* monoclinic hafnium oxide (space group P2_1/c, #14), vacant Hf site, charge -1, spin 1/2, about C1 symmetry, nucleus: Hf with 7 O at 2.02 to 2.26 Å, 3.1 Å from the atom with the most spin: PBEsol on HSE06 geometries (remark: the state is in doubt; the isotropic part lacks core polarization) Hf-177 isotropic HFCC -5.66 MHz, b(¹⁷⁷Hf) in A∥ = a + 2b 0.53 MHz